Simulation summary

We ran scalar-relativistic CCSD(T) on the isolated neutral Mn–Kr diatomic system (head-on approach along the lowest potential curve found, at the stated c.m. energy) (remark: not checked against measurements) and found that its closest-approach distance at 1000 eV is 0.569 Å and its closest-approach distance at 3000 eV is 0.3933 Å.
We ran scalar-relativistic MP2 on an isolated pair of neutral Os and Au atoms (lowest electronic state found, head-on collision, by centre-of-mass energy) (remark: not checked against measurements) and found that its closest-approach distance at 300 eV is 1.017 Å.